DFT results

cubic NaCu2 (#227), neutral vacant sodium site, 48-atom cell, Cu-rich | PET-MAD-S 1.6 (machine-learned potential) | formation energy: 1.4 eV
wolframite-type ScTaO4 (P2/c), neutral O vacancy (next to 2 Sc and 1 Ta), 24-atom cell, from the pure elements | DFT (LDA) (remark: doubtful: it includes the strain energy of another functional's geometry) | formation energy: 7.6 eV
trigonal Si3CGe2 (#156), neutral fluorine interstitial defect, 24-atom cell, from the pure elements | revPBE (remark: doubtful: it includes the strain energy of another functional's geometry) | formation energy: -2.5 eV
orthorhombic LaAgHf2O6 (#31), neutral vacant silver site, 40-atom cell, from the pure elements | DFT-PBE | formation energy: 0.7 eV
trigonal ordered W0.5Mo0.5Se0.5Te1.5 (#156), neutral tungsten antisite on the molybdenum site, 24-atom cell, from the pure elements | PET-OMat-S (machine-learned potential) (remark: doubtful: it includes the strain energy of another functional's geometry) | formation energy: 0.5 eV
tetragonal ordered Hf0.25Zr0.75O2 (#115), neutral vacant oxygen site (site 4 of 4), 48-atom cell, from the pure elements | MACE-MPA-0+D3(BJ) (machine-learned potential) | formation energy: 4.8 eV
trigonal ordered MoS0.5Te1.5 (#156), neutral sulfur antisite on the molybdenum site (next to 6 Te), 24-atom cell, from the pure elements | DFT (LDA) (remark: doubtful: it includes the strain energy of another functional's geometry) | formation energy: 2.2 eV
rhombohedral antimony triselenide, neutral antimony antisite on the selenium site (6-fold site), 35-atom cell, Sb-rich | DFT (LDA) (remark: doubtful) | formation energy: 0.8 eV
monoclinic ordered Hf0.5Zr0.5O2 (#7), neutral hafnium self-interstitial, 24-atom cell, from the pure elements | SevenNet-l3i5 (machine-learned potential) | formation energy: 4.5 eV
InAlN2 (R3m), neutral In interstitial, 28-atom cell, from the pure elements | DFT (LDA) (remark: doubtful: it includes the strain energy of another functional's geometry) | formation energy: 6.0 eV
PdNb2S3Se3, neutral vacant selenium site (site 1 of 3) in a sheet, 27-atom cell, from the pure elements | DFT-r2SCAN | formation energy: 2.3 eV
LiAgTa2O6 (R3), neutral O vacancy (4-fold site), 40-atom cell, from the pure elements | DFT-PBEsol | formation energy: 4.9 eV
hexagonal Ge5Si (#186), neutral vacant germanium site (site 2 of 5), 36-atom cell, Ge-rich | DFT (LDA) (remark: doubtful) | formation energy: 2.4 eV
monoclinic In5AlP2As4 (#6), neutral aluminum antisite on the indium site (site 3 of 5), 24-atom cell, from the pure elements | PET-OMAD-S+D3(BJ) (machine-learned potential) | formation energy: -0.5 eV
rhombohedral TiHfCN (#160), neutral nitrogen self-interstitial, 28-atom cell, from the pure elements | PET-OMAD-S (machine-learned potential) | formation energy: 2.7 eV
tetragonal PtNiCuAl3 (#99), neutral vacant platinum site, 24-atom cell, from the pure elements | DFT-r2SCAN | formation energy: 1.5 eV
tetragonal zinc telluride (ZnTe) (#119), neutral vacant tellurium site, under -1.2% of biaxial strain in the (001) plane, 32-atom cell, Zn-rich | DFT-PBE | formation energy: 1.9 eV
Sb2STe2, neutral vacant antimony site (3-fold site) in a sheet, 35-atom cell, from the pure elements | SevenNet-l3i5 (machine-learned potential) | formation energy: 0.4 eV
Mg2CdZn3S6 (P3m1), neutral S vacancy (site 6 of 6), 36-atom cell, from the pure elements | PET-OMat-S (machine-learned potential) | formation energy: 3.5 eV
tetragonal Ti4CN3 (#123), neutral vacant carbon site, 32-atom cell, from the pure elements | DFT-PBE | formation energy: 0.9 eV
rhombohedral ZnIn2S4 (R3m), neutral S vacancy (next to 3 In and 1 Zn), 28-atom cell, from the pure elements | r2SCAN+D3(BJ) | formation energy: 2.3 eV
ZrTa2C3 (P-3m1), neutral Ta-on-Zr antisite, 24-atom cell, from the pure elements | PET-OMat-S (machine-learned potential) | formation energy: 0.8 eV
CaF2-type nickel disilicide, neutral silicon antisite on the nickel site, 24-atom cell, Ni-rich | DFT-PBEsol | formation energy: 3.7 eV
tetragonal Hf2ZrCN2 (#139), neutral vacant carbon site, 30-atom cell, from the pure elements | DFT-PBE | formation energy: 1.7 eV
orthorhombic nickel trialuminide (NiAl3) (#65), neutral vacant aluminum site (next to 10 Al and 2 Ni), 32-atom cell, Ni-rich | AM05 (remark: doubtful: it includes the strain energy of another functional's geometry) | formation energy: 0.4 eV
orthorhombic zirconium diselenide (ZrSe2) (#29), neutral vacant selenium site (3-fold site), 24-atom cell, Se-rich | BLYP (remark: doubtful: it includes the strain energy of another functional's geometry) | formation energy: 2.6 eV
half-Heusler TaCoSb, neutral vacant antimony site, 24-atom cell, from the pure elements | PET-MAD-S 1.6 (machine-learned potential) | formation energy: 0.7 eV
cubic AgPb (#221), neutral carbon interstitial defect, 32-atom cell, Ag-rich | DFT-PBE | formation energy: 4.0 eV
hexagonal TaW2C3 (#187), neutral tantalum antisite on the tungsten site, 24-atom cell, from the pure elements | DFT-r2SCAN | formation energy: 0.0 eV
orthorhombic Nb2Ti2CN3 (#65), neutral vacant nitrogen site (next to 2 Nb and 4 Ti), 32-atom cell, from the pure elements | DFT-r2SCAN (remark: doubtful: it includes the strain energy of another functional's geometry) | formation energy: 2.2 eV
cubic Ni23B6 (#225), neutral vacant boron site, 29-atom cell, B-rich | PET-OMat-S (machine-learned potential) | formation energy: 1.7 eV
cubic ordered Mo0.5W0.5Co2 (#216), neutral cobalt antisite on the molybdenum site, 24-atom cell, from the pure elements | SevenNet-0 (machine-learned potential) | formation energy: 0.7 eV